LuYC3N6 (#8); r2SCAN meta-GGA; avg. NN distance at the Lu site (7 neighbors): 2.389 Å